Simulation summary

* bare (0001)-oriented cobalt surface, surface Co atom (bonded to 9 Co, and to 2 F of the adsorbate; 0.2 Å above the adsorbate-free surface's top heavy atom; one of 2 alike) beside the adsorbed product of the step MoF6 → MoF5* + F*, surface concentration Γ = 1.19 nm⁻²: PBEsol ΔSCF on r²SCAN+rVV10 geometries (remark: its lab check passed, but had no case like this; its calibration, in a metal, may not carry over; the product may have lower forms; about the mean of a spin-split line) Co 2p3/2 binding energy (referenced to the Fermi level, calibrated to one measured line) 778.10 eV
* bare CoSi2(111), ending in a Si-Co-Si trilayer, surface Co atom (bonded to 7 Si, and to S of the adsorbate; 0.3 Å below the adsorbate-free surface's top heavy atom) beside intact adsorbed EtSH, coverage 0.91 per nm²: r²SCAN ΔSCF on r²SCAN+rVV10 geometries (remark: its lab check passed, but had no case like this; its calibration, in a metal, may not carry over) Co 2p3/2 binding energy (referenced to the Fermi level, calibrated to one measured line) 778.40 eV